MACE-MPA-0+D3(BJ) (machine-learned potential) run on Ba3Sc4O9 (R-3) finished: bulk modulus B = 125 GPa